Computed values

Within scalar-relativistic r²SCAN, an isolated pair of neutral Sc and Se atoms (lowest electronic state found, relative to the separate atoms) (remark: not checked against measurements) is found to have an interaction energy at a separation of 0.25 Å of 7778.7 eV, an interaction energy at a separation of 0.3 Å of 5062.5 eV, an interaction energy at a separation of 0.35 Å of 3491.2 eV, an interaction energy at a separation of 0.4 Å of 2498.3 eV, an interaction energy at a separation of 0.45 Å of 1758.7 eV and an interaction energy at a separation of 0.5 Å of 1260.2 eV.